hybrid DFT (HSE06) run on ordered Ba₁.₅Sr₀.₅SnO₃ in P-3m1 finished: formation energy = -2.28 eV per atom
DFT (r2SCAN) run on ordered Zn₀.₂Cd₀.₂Hg₀.₆S₀.₄Te₀.₆ in Pm finished: formation energy = -0.36 eV per atom
r2SCAN+rVV10 run on WV₃Si₂C₆ in P3m1 (remark: doubtful: it includes the strain energy of another functional's geometry) finished: formation energy = 0.07 eV per atom
r2SCAN+D3(BJ) run on SiBr3At in Pmn21 finished: formation energy = -0.95 eV per atom
DFT (PBEsol) run on TaGaCa₂O₆ in I4/m finished: formation energy = -2.86 eV per atom
optB88-vdW run on sodium hexachloropalladate in R-3 finished: formation energy = -1.27 eV per atom
PET-OMat-S (machine-learned potential) run on InPS₂Se₂ in P1 finished: formation energy = -0.33 eV per atom
PET-OMAD-S (machine-learned potential) run on Al₂Ga₄N₅P in Cm finished: formation energy = -0.66 eV per atom
PET-OMAD-S (machine-learned potential) run on CuGa2Te4 in P-42m finished: formation energy = -0.21 eV per atom
PBEsol+D3 run on LaSiO in R-3m finished: formation energy = -2.21 eV per atom
RPA@r2SCAN run on PdRhTi₆ in Pm-3 finished: formation energy = -0.35 eV per atom
PET-OMat-S (machine-learned potential) run on SnPdTi₆ in P3 finished: formation energy = -0.34 eV per atom
MACE-MPA-0 (machine-learned potential) run on Hf2NiAl3 in R-3m finished: formation energy = -0.54 eV per atom
DFT (PBEsol) run on Fe₂ZrYCGe₂ in Cm finished: formation energy = -0.66 eV per atom
r2SCAN+rVV10 run on GaHgZnV in I4/mmm (remark: doubtful: it includes the strain energy of another functional's geometry) finished: formation energy = 0.06 eV per atom
DFT (r2SCAN) run on ordered NbCoGe₀.₅Si₀.₅ in Pmc2₁ finished: formation energy = -0.58 eV per atom
DFT (PBEsol) run on Ru₃V in I4/mmm finished: formation energy = -0.05 eV per atom
MACE-MPA-0 (machine-learned potential) run on AlCuNi in Imma finished: formation energy = -0.09 eV per atom
SevenNet-l3i5 (machine-learned potential) run on ordered In₀.₆Ga₀.₄P in C2 finished: formation energy = -0.30 eV per atom
DFT (r2SCAN) run on GaNa₂BO₄ in I-4 finished: formation energy = -2.23 eV per atom
hybrid DFT (HSE06) run on ScLaP₂ in R-3m (remark: doubtful: it includes the strain energy of another functional's geometry) finished: formation energy = -1.67 eV per atom
rVV10 run on ZrTeClI in R3m finished: formation energy = -0.99 eV per atom
SCAN+rVV10 run on VZr₂Si₂ in P4/mbm finished: formation energy = -0.80 eV per atom
hybrid DFT (HSE06) run on ZnPdLa₂O₆ in R-3 finished: formation energy = -2.28 eV per atom